{"formula": "a shorted capacitor of wurtzite Al0.75Sc0.25N (0001) between C-ended TaC(111) electrodes", "case": "8 cation planes thick, ordered alloy with zigzag chains of the rarer cation, rock-salt TaC strained to fit the film, abrupt single-domain model", "xc": "r2SCAN+rVV10", "remark": "not checked against measurements", "principal strain ε_min of the electrode constrained to the film lattice (negative if compressive) [%]": 1.9, "higher principal misfit strain in the electrode fitted to the film (+ tensile, − compressive) [%]": 2.5}
{"formula": "a shorted capacitor of polar (Pca21) Hf0.5Zr0.5O2 (001) between Ti-ended TiN(111) electrodes", "case": "8 cation planes thick, ordered alloy, at +2% biaxial strain, rock-salt TiN strained to fit the film, abrupt single-domain model, polarization counted from cubic fluorite", "xc": "r2SCAN+rVV10", "remark": "not checked against measurements", "principal strain ε_min of the electrode constrained to the film lattice (negative if compressive) [%]": 3.2, "higher principal misfit strain in the electrode fitted to the film (+ tensile, − compressive) [%]": 3.5}
{"formula": "short-circuited ZrN(111)/GaN(0001)/ZrN(111) capacitor with a wurtzite film and Zr-terminated electrodes", "case": "8 cation planes thick, rock-salt ZrN strained to fit the film, abrupt single-domain model", "xc": "r2SCAN+rVV10", "remark": "not checked against measurements", "principal strain ε_min of the electrode constrained to the film lattice (negative if compressive) [%]": -1.7, "higher principal misfit strain in the electrode fitted to the film (+ tensile, − compressive) [%]": -1.7}
{"formula": "Pt(111)/w-Al0.67Sc0.33N(0001)/Pt(111) capacitor in short circuit", "case": "8 cation planes thick, ordered alloy with zigzag chains of the rarer cation, at -1% biaxial strain, fcc Pt strained to fit the film, abrupt single-domain model", "xc": "r2SCAN+rVV10", "remark": "not checked against measurements", "principal strain ε_min of the electrode constrained to the film lattice (negative if compressive) [%]": 0.3, "higher principal misfit strain in the electrode fitted to the film (+ tensile, − compressive) [%]": 0.8}
{"formula": "metal-ferroelectric-metal stack of (001)-oriented Pca2_1 HfO2 and Ni-terminated NiSi2(001) at zero bias", "case": "8 cation planes thick, fluorite-type NiSi2 strained to fit the film, abrupt single-domain model, polarization counted from cubic fluorite", "xc": "r2SCAN+rVV10", "remark": "not checked against measurements", "principal strain ε_min of the electrode constrained to the film lattice (negative if compressive) [%]": -6.7, "higher principal misfit strain in the electrode fitted to the film (+ tensile, − compressive) [%]": -2.8}
{"formula": "a shorted capacitor of wurtzite Al0.67Sc0.33N (0001) between MoO2-ended SrMoO3(001) electrodes", "case": "8 cation planes thick, ordered alloy with zigzag chains of the rarer cation, cubic perovskite SrMoO3 strained to fit the film, single domain", "xc": "r2SCAN+rVV10", "remark": "not checked against measurements", "principal strain ε_min of the electrode constrained to the film lattice (negative if compressive) [%]": 0.1, "higher principal misfit strain in the electrode fitted to the film (+ tensile, − compressive) [%]": 4.5}
{"formula": "(111)-oriented polar orthorhombic Hf0.5Zr0.5O2 (space group Pca2_1) between short-circuited (0001)-oriented titanium electrodes", "case": "6 cation planes thick, ordered alloy, hcp Ti strained to fit the film, abrupt single-domain model, polarization counted from cubic fluorite", "xc": "r2SCAN+rVV10", "remark": "not checked against measurements", "principal strain ε_min of the electrode constrained to the film lattice (negative if compressive) [%]": -7.9, "higher principal misfit strain in the electrode fitted to the film (+ tensile, − compressive) [%]": -5.4}
{"formula": "a shorted capacitor of polar (Pca21) HfO2 (001) between O-ended IrO2(100) electrodes", "case": "8 cation planes thick, rutile IrO2 strained to fit the film, abrupt single-domain model, polarization counted from cubic fluorite", "xc": "r2SCAN+rVV10", "remark": "not checked against measurements", "principal strain ε_min of the electrode constrained to the film lattice (negative if compressive) [%]": -5.1, "higher principal misfit strain in the electrode fitted to the film (+ tensile, − compressive) [%]": -3.4}
{"formula": "polar tetragonal (P4mm) PbTiO3(001) slab between the (001) faces of two short-circuited silver electrodes", "case": "17 cation planes thick, ending in PbO, fcc Ag strained to fit the film, abrupt single-domain model", "xc": "r2SCAN+rVV10", "remark": "not checked against measurements", "principal strain ε_min of the electrode constrained to the film lattice (negative if compressive) [%]": -5.0, "higher principal misfit strain in the electrode fitted to the film (+ tensile, − compressive) [%]": -5.0}
{"formula": "a shorted capacitor of wurtzite AlN (0001) between O-ended RuO2(100) electrodes", "case": "8 cation planes thick, rutile RuO2 strained to fit the film, single domain", "xc": "r2SCAN+rVV10", "remark": "not checked against measurements", "principal strain ε_min of the electrode constrained to the film lattice (negative if compressive) [%]": -1.7, "higher principal misfit strain in the electrode fitted to the film (+ tensile, − compressive) [%]": 1.3}
{"formula": "a shorted capacitor of polar (Pca21) Hf0.5Zr0.5O2 (111) between N-ended WN(0001) electrodes", "case": "6 cation planes thick, ordered alloy, NiAs-type WN strained to fit the film, abrupt single-domain model, polarization counted from cubic fluorite", "xc": "r2SCAN+rVV10", "remark": "not checked against measurements", "principal strain ε_min of the electrode constrained to the film lattice (negative if compressive) [%]": -4.6, "higher principal misfit strain in the electrode fitted to the film (+ tensile, − compressive) [%]": -2.0}
{"formula": "a shorted capacitor of polar (Pca21) ZrO2 (001) between C-ended TaC(111) electrodes", "case": "8 cation planes thick, rock-salt TaC strained to fit the film, abrupt single-domain model, polarization counted from cubic fluorite", "xc": "r2SCAN+rVV10", "remark": "not checked against measurements", "principal strain ε_min of the electrode constrained to the film lattice (negative if compressive) [%]": -3.6, "higher principal misfit strain in the electrode fitted to the film (+ tensile, − compressive) [%]": -3.4}
{"formula": "short-circuited TiN(111)/Al0.67Sc0.33N(0001)/TiN(111) capacitor with a wurtzite film and Ti-terminated electrodes", "case": "8 cation planes thick, ordered alloy with zigzag chains of the rarer cation, rock-salt TiN strained to fit the film, abrupt single-domain model", "xc": "r2SCAN+rVV10", "remark": "not checked against measurements", "principal strain ε_min of the electrode constrained to the film lattice (negative if compressive) [%]": -5.6, "higher principal misfit strain in the electrode fitted to the film (+ tensile, − compressive) [%]": -5.1}
{"formula": "HfO2(100) thin-film capacitor (tetragonal P42/nmc phase, W(110) electrodes, short-circuited)", "case": "8 cation planes thick, clamped to the polar phase's lattice, pseudocubic indices, fourfold axis in the plane along the polar phase's long axis, bcc W strained to fit the film, abrupt single-domain model", "xc": "r2SCAN+rVV10", "remark": "not checked against measurements", "principal strain ε_min of the electrode constrained to the film lattice (negative if compressive) [%]": -0.1, "higher principal misfit strain in the electrode fitted to the film (+ tensile, − compressive) [%]": 1.7}
{"formula": "Cu(111)/w-Al0.67Sc0.33N(0001)/Cu(111) capacitor in short circuit", "case": "8 cation planes thick, ordered alloy with zigzag chains of the rarer cation, fcc Cu strained to fit the film, abrupt single-domain model", "xc": "r2SCAN+rVV10", "remark": "not checked against measurements", "principal strain ε_min of the electrode constrained to the film lattice (negative if compressive) [%]": -3.3, "higher principal misfit strain in the electrode fitted to the film (+ tensile, − compressive) [%]": -2.8}